r²SCAN+rVV10 predicts that trigonal Ge2Bi2O5 (P-3m1, No. 164) has an E_form of -0.8 eV/atom.

DFT (LDA) gives monoclinic Ti3VMo2Ru2N4 (C2, No. 5) (remark: doubtful: it includes the strain energy of another functional's geometry) an E_form of -0.9 eV/atom.

vdW-DF2 predicts that rhombohedral MnHfO3 (R-3, No. 148) (remark: doubtful: it includes the strain energy of another functional's geometry) has an E_form of -3.1 eV/atom.

DFT-PBEsol gives triclinic Hg4Zn4Se5S3 (P1, No. 1) an E_form of -0.5 eV/atom.

DFT-r2SCAN predicts that rhombohedral Au2SrSnCl6 (R-3, No. 148) has an E_form of -1.2 eV/atom.

TM gives tetragonal TiPd2Cd (P4/mmm, No. 123) (remark: doubtful: it includes the strain energy of another functional's geometry) an E_form of -0.5 eV/atom.

OFR2 gives orthorhombic ZrIr2 (Cmmm, No. 65) (remark: doubtful: it includes the strain energy of another functional's geometry) an E_form of -0.8 eV/atom.

revTPSS gives MnCuAl2 (P4/mmm) an E_form of -0.3 eV/atom.

MS2 predicts that hexagonal HfZn3 (P6_3/mmc, No. 194) (remark: doubtful: it includes the strain energy of another functional's geometry) has an E_form of -0.2 eV/atom.

DFT-HSE06 gives HgCd2S2Te (P3m1) an E_form of -0.5 eV/atom.

DFT-r2SCAN gives orthorhombic InAuSb2 (Pmm2, No. 25) (remark: doubtful: the cells may differ in a second way, such as a distortion that only some of them made, so their differences needn't come from the stated change) an E_form of 0.0 eV/atom.

DFT-PBEsol gives triclinic Cd2MgZn3Te6 (P1, No. 1) an E_form of -0.5 eV/atom.

LAK gives rhombohedral HfZrRh2Sb2 (R3m, No. 160) an E_form of -1.0 eV/atom.

SG4 gives orthorhombic PdCu3 (Cmcm, No. 63) an E_form of -0.1 eV/atom.

LAK gives cubic TaCr2Mn (F-43m, No. 216) (remark: doubtful: a missing or small moment may come from starting with too little spin, or none) an E_form of 0.5 eV/atom.

AM05 gives orthorhombic Y2RhAuAl4 (Amm2, No. 38) an E_form of -0.8 eV/atom.

vdW-DF-C09 predicts that Ti6SnSb2 (P-62m) (remark: doubtful: it includes the strain energy of another functional's geometry) has an E_form of -0.4 eV/atom.

DFT-r2SCAN predicts that triclinic Cs3La3Te2S4 (P1, No. 1) has an E_form of -2.0 eV/atom.

r²SCAN+rVV10+SOC gives rhombohedral CdGe2As2 (R-3m, No. 166) an E_form of 0.0 eV/atom.

PBEsol+SOC predicts that TaNb2Rh3 (P4/mmm) (remark: doubtful: it includes the strain energy of another functional's geometry) has an E_form of -0.4 eV/atom.

DFT-r2SCAN gives tetragonal Co2AlRu3Cu2 (I4mm, No. 107) an E_form of 0.1 eV/atom.

PBEsol+D3 predicts that Hg2GaAl (C2/m) (remark: doubtful: it includes the strain energy of another functional's geometry) has an E_form of 0.0 eV/atom.

LAK gives tetragonal YV2Ge2 (I4/mmm, No. 139) (remark: doubtful: it includes the strain energy of another functional's geometry) an E_form of -0.6 eV/atom.

DFT-r2SCAN gives orthorhombic In3P2As (Pmn2_1, No. 31) an E_form of -0.4 eV/atom.